compound; space group; method; ħω_p (intraband, unscreened) [eV]; lowest unscreened intraband plasma energy over electric-field directions [eV]; lowest-energy plasmon [eV]; LSPR quality factor −ε′/ε″ (λ = 633 nm); solar-weighted absorptance of an optically thick sample [%]; visible transmittance T_vis at a film thickness of 10 nm [%]
Sc3Pt2CuIn3; No. 189; r2SCAN; 3.87; 2.53; 12.32; 0.00; 42; 22